Simulation summary

eta-Sn$_{4}$Au [Ccce, no. 68] | DFT (LDA) | density of states N(E) averaged over approximately E$_{F}$ ± 0.2 eV: 0.436 states/eV per atom
NiBaSe$_{3}$ [P6$_{3}$/mmc, no. 194] | TASK | density of states N(E) averaged over approximately E$_{F}$ ± 0.2 eV: 0.605 states/eV per atom
Pr$_{2}$GeBr$_{2}$ [P$\bar{3}$m1, no. 164] | r2SCAN+D3(BJ) | density of states N(E) averaged over approximately E$_{F}$ ± 0.2 eV: 2.816 states/eV per atom | spin polarization near the Fermi level: 81.69 % | max. atomic spin moment m$_{s}$: 2.073 μ_B
Sc$_{2}$OS$_{2}$ [P4/nmm, no. 129], +1.2% biaxial strain in the (001) plane | DFT-PBEsol | density of states N(E) averaged over approximately E$_{F}$ ± 0.2 eV: 0.192 states/eV per atom | energy difference ΔE with respect to the unstrained lattice: 3.118 meV/atom | mean in-plane stress (negative in compression): 2.524 GPa
MoTaY$_{2}$CSi$_{2}$ [Cm, no. 8] | HSE12+SOC | density of states N(E) averaged over approximately E$_{F}$ ± 0.2 eV: 0.261 states/eV per atom
PtNbSSe$_{3}$ [P3m1, no. 156] | HSE06+D3(BJ) | density of states N(E) averaged over approximately E$_{F}$ ± 0.2 eV: 0.348 states/eV per atom
MnZrGe [I4/mmm, no. 139], +2.25% uniaxial strain along [001], other dimensions held | SCAN | density of states N(E) averaged over approximately E$_{F}$ ± 0.2 eV: 0.750 states/eV per atom | spin polarization near the Fermi level: -33.59 % | max. atomic spin moment m$_{s}$: 2.762 μ_B
NbHfC$_{2}$ [P4/mmm, no. 123] | DFT-PBEsol | density of states N(E) averaged over approximately E$_{F}$ ± 0.2 eV: 0.298 states/eV per atom | average Fermi velocity: 7.102 10⁵ m/s